First-principles data

MgTa2N3 (P6_3/mcm)
functional: HSE06 with spin-orbit coupling
absolute energy offset of the nearest Weyl/Dirac point from the Fermi energy in HSE06: 0.00 eV
HSE06 separation of the Weyl nodes closest to the Fermi level: 0.00 Å⁻¹
smallest band gap on a k-space sphere around the Weyl or Dirac node closest to the Fermi level (HSE06): 0.061 eV
base-10 logarithm of the electron carrier concentration per cubic centimeter at 300 K, calculated with the HSE06 hybrid functional: 17.8